Computed values

* Cs2CdGeCl6 (Fm-3m): DFT (PBEsol) lowest zone-center optical phonon frequency (negative if imaginary) 31.04 cm-1, mean electronic dielectric constant ε_∞ 4.286, n_avg (long-wavelength limit, mean over directions) 2.070, birefringence Δn (n_e − n_o) 0.000
* InGaAlN3 (P3m1), at p = 10 GPa: PET-MAD-S 1.6+D3(BJ) (machine-learned potential) atomic volume 11.7 Å3/atom
* BaIr2Ru (R3m), on the lattice of BaIr2Ni: HISS theoretical electronic band gap 0.00 eV
* TaCrMn (Imma): PET-OMat-S (machine-learned potential) E_form -0.19 eV per atom
* CeOHI (R-3m): HSE06+D3(BJ) K_0 55 GPa
* CaSn2 (P-3m1): PET-OMat-S (machine-learned potential) atomic volume 30.9 Å3/atom
* Cs4AuHCl2 (P2/m): DFT (r2SCAN) lowest zone-center optical phonon frequency (negative if imaginary) 22.81 cm-1
* RbLiGa2S4 (I-4): DFT (PBEsol) stiffness matrix element C33 30.88 GPa, stiffness matrix element C44 14.34 GPa, ν_H 0.319, v_L (polycrystal) 3.954 km/s, transverse elastic wave velocity in the polycrystal 2.040 km/s, Debye temperature from elastic constants 238.3 K
* Ta2V2CN3 (Pmm2): DFT (PBEsol) (remark: doubtful: the average over energy may be far from the value at the Fermi level itself, and can even change the other way) density of states within about 0.2 eV of the Fermi energy 0.427 states/eV per atom
* Al2SeS (Pmn2_1): PET-MAD-S 1.6 (machine-learned potential) E_form -0.86 eV per atom
* TaSi2C3 (P3m1): MS1 E_form 0.05 eV per atom
* Sr2Ga2Al2TeS7 (Cm), +2.4% [100] uniaxial strain, lateral dimensions fixed: r²SCAN0 theoretical electronic band gap 4.71 eV
* CuAsS (P-3m1), -1.6% biaxial strain in the (10-10) plane: DFT (r2SCAN) density of states within about 0.2 eV of the Fermi energy 0.250 states/eV per atom, E_strain 3.373 meV/atom, half-trace of the in-plane stress tensor (compression negative) -1.904 GPa
* Sc3RuPt2 (P4/mmm): DFT (PBEsol) stiffness matrix element C33 250.0 GPa, stiffness matrix element C44 60.16 GPa, direction-averaged Drude plasma frequency 4.866 eV, free-carrier plasma energy in the ab plane 5.269 eV, ħω_p,c 3.936 eV, mean ρ_0 × λ over crystal directions 14.35 10⁻¹⁶ Ω m²
* ScNbSn (P4/nmm), in the unit cell of ScNbGe: DFT (PBEsol) product of resistivity and electron mean free path along the c direction 12.69 10⁻¹⁶ Ω m²
* ZrCo2Zn (Fm-3m): PET-OMat-S (machine-learned potential) (remark: without LO-TO splitting) highest optical phonon frequency at Γ 222 cm-1
* Mg6Al2N (Fm-3m): r²SCAN+SOC density of states within about 0.2 eV of the Fermi energy 0.414 states/eV per atom
* ScV3B8 (P6/mmm): PET-OMat-S (machine-learned potential) lowest zone-center optical phonon frequency (negative if imaginary) 163.2 cm-1
* YPtSn (P63mc): hybrid DFT (HSE06) density of states within about 0.2 eV of the Fermi energy 0.634 states/eV per atom
* potassium sulfide (K2S) (Pnma): r²SCAN+D4 (remark: without LO-TO splitting) highest optical phonon frequency at Γ 214 cm-1
* lithium aluminum disulfide (LiAlS2) (R-3m): PET-MAD-S 1.6 (machine-learned potential) K_0 66 GPa
* Zr3AgAl3Si2 (P-62m): optB86b-vdW E_form -0.53 eV per atom
* YAg2Zn2 (I4/mmm), +2.4% biaxial strain in the (110) plane: DFT (LDA) density of states within about 0.2 eV of the Fermi energy 0.557 states/eV per atom
* MgVI4 (R-3m), [11-20] axis strained uniaxially by +3.6%: PET-OMat-S+D3(BJ) (machine-learned potential) atomic volume 32.7 Å3/atom